Computed values

Task: estimate the PBEsol result for Sc on Zr's site at the prismatic ⟨a⟩ edge dislocation in Zr (P63/mmc) (Burgers vector 1/3⟨11-20⟩, line along [0001], glide plane (1-100), one defect per 10.2 Å of line).
Answer: Sc nearest-neighbour distance at the dislocation core 3.08 Å, Löwdin charge on Sc at the dislocation core 0.38 e, distance from the dislocation core center to the most stable site 4.3 Å and excess Voronoi volume of the lowest-energy site, evaluated in the undecorated dislocation core 3.7 %

Q: What does PBEsol give for Sc on W's site at the ⟨100⟩ edge dislocation in W (Im-3m) (Burgers vector ⟨100⟩, line along ⟨011⟩, glide plane (011), one defect per 8.9 Å of line)?
A: The nearest-neighbor distance of Sc in the bulk is 2.77 Å and the q_Löwdin(Sc), bulk is 0.16 e.

Task: estimate the r²SCAN result for scandium on the silicon sublattice at the Si core of a vacancy-type Frank partial in hexagonal carborundum (P6_3mc, #186) (4H polytype, b = 1/4[0001], line direction ⟨11-20⟩, fault plane (0001), lowest-energy core found, one defect every 12.3 Å along the line).
Answer: dNN(Sc), bulk, q = -1 2.11 Å and Löwdin charge of Sc in the bulk, charge state -1 1.06 e